{"compound": "formation of Co(CH2CHCH2)(C2H5)I(CO)2 from Co(CH2CHCH2)(CO)2 and CH3CH2I by gas-phase oxidative addition", "method": "ωB97X-D3(BJ)", "first reactant's Hirshfeld charge on cobalt [e]": -0.01, "d(C–I) of the reacting bond in the second reactant [Å]": 2.13, "MBO of the reacting C–I bond in reactant 2": 1.03, "C Hirshfeld charge (reaction site, second reactant) [e]": -0.08}